lithium silver beryllium phosphide Li3AgBe4P4 (I4mm, #107) by GGA-PBE => LiBeP–AgBeP mixing energy (P4/nmm endmembers as reference) -5.540 meV atom⁻¹